Computed values

TiMnRuAl (F-43m) was studied in r2SCAN+rVV10, where its E_form equals -0.57 eV atom⁻¹.
Ni3Cu3Te (C2/m) was studied in r2SCAN (remark: the magnetic order is undecided), where its magnetic moment equals 0.09 μB per atom.
Al2VO4 (I-42d) (gap: HSE06, wavelength: 589, thickness: 500) was studied in r2SCAN, where its calculated EP at the smallest direct gap equals 0.01 eV.
Within r2SCAN, LaLuMn4Ge4 (P4/mmm) is found to have a volume of 18.6 Å^3/atom.
AlB2O4(OH) (P2_1/c) was studied in HSE06, where its calculated smallest direct band-gap energy Eg,dir equals 8.28 eV.
Within r2SCAN, SrTaSO7 (Cm) is found to have an E_form of -2.42 eV atom⁻¹.
Within r2SCAN, Na9Li4Fe3Zr4Ti4O27 (P321) is found to have a calculated VBM–CBM gap of 1.44 eV.
Within r2SCAN+U, TiIrF5 (C2/c) is found to have a highest magnetic moment on any atom of 0.70 Bohr magnetons, a Js of 0.00 T and a FM stabilisation energy against the most favourable competing order of -13 meV per magnetic atom.
Within r2SCAN+U, Na6Mn2GaO3F7 (P3m1) is found to have an energy lowering from the most stable collinear to a spiral spin structure of 8.8 meV per magnetic atom, a spin-spiral rotation angle per unit length of 724 ° per nm, a spin-spiral wavelength λ of 5 angstrom and a deviation from collinearity of the nearest mutually rotated spins in the spin spiral of 60 degrees.
SrFeSi2O6 (P-1) was studied in r2SCAN+U, where its E_form equals -2.87 eV atom⁻¹.
Within r2SCAN+DMFT at 600 K, paramagnetic, vanadium monoxide (VO) (C2/m) is found to have a largest equal-time local moment along one axis in DMFT of 2.17 Bohr magnetons, a largest long-time local moment (z component, paramagnetic DMFT) of 1.50 Bohr magnetons and a DMFT gap in the paramagnetic phase of 0.0 eV.
Within r2SCAN, TaNbOs8 (C2) is found to have an E_form of -0.13 eV atom⁻¹.